Simulation summary

At the DFT (r2SCAN) level, PbHfO3 [R3c] shows a ρ_calc of 10.14 g cm⁻³, an energy above the convex hull of competing phases of 17 meV atom⁻¹ and a cohesive energy per atom of 6.31 eV per atom.
According to DFT (r2SCAN), B2Nd3Ni7 [P63/mmc] has a ρ_calc of 8.67 g cm⁻³, an energy above the convex hull of competing phases of 18 meV atom⁻¹ and a density of states at the Fermi level of 0.45 per eV per atom.
According to DFT (r2SCAN), OsSSe [P213] has a ρ_calc of 10.21 g cm⁻³, an energy above the convex hull of competing phases of 20 meV atom⁻¹ and a cohesive energy per atom of 4.90 eV per atom.
According to DFT (r2SCAN), LiO3W [P-1] has a ρ_calc of 7.44 g cm⁻³, an energy above the convex hull of competing phases of 51 meV atom⁻¹ and a cohesive energy per atom of 5.89 eV per atom.
In experiments on O3Te (R-3c), the density is 5.07 g/cm³. According to r2SCAN+rVV10, β-O3Te has a ρ_calc of 6.42 g cm⁻³, an energy above the convex hull of competing phases of -74 meV atom⁻¹ and a cohesive energy per atom of 3.78 eV per atom.
According to r2SCAN+rVV10, Ga2SeS2 [P-3m1] has a ρ_calc of 4.37 g cm⁻³ and a cohesive energy per atom of 3.66 eV per atom.
At the DFT (r2SCAN) level, Sc3ZrP4 [Pm-3m] shows a ρ_calc of 3.89 g cm⁻³, an energy above the convex hull of competing phases of -1 meV atom⁻¹, a cohesive energy per atom of 5.59 eV per atom and a density of states at the Fermi level of 0.21 per eV per atom.
At the DFT (r2SCAN) level, N6Th5 [Cmcm] shows a ρ_calc of 10.92 g cm⁻³, an energy above the convex hull of competing phases of 81 meV atom⁻¹, a cohesive energy per atom of 7.03 eV per atom and a density of states at the Fermi level of 0.28 per eV per atom.
According to r2SCAN+rVV10, AlSb3 [P63mc] has a ρ_calc of 4.15 g cm⁻³, an energy above the convex hull of competing phases of 184 meV atom⁻¹ and a cohesive energy per atom of 2.97 eV per atom.
At the r2SCANh level, Ga16NiO40Sn6Ti [P1] shows a ρ_calc of 5.76 g cm⁻³ and an energy above the convex hull of competing phases of 102 meV atom⁻¹.
At the DFT (r2SCAN) level, Cs10Si4Te3 [R3m] shows a ρ_calc of 3.68 g cm⁻³, an energy above the convex hull of competing phases of 27 meV atom⁻¹ and a cohesive energy per atom of 2.61 eV per atom.
At the r2SCAN+rVV10 level, Ca4O5Pd [I4/m] shows a ρ_calc of 4.41 g cm⁻³, an energy above the convex hull of competing phases of 93 meV atom⁻¹ and a cohesive energy per atom of 5.44 eV per atom.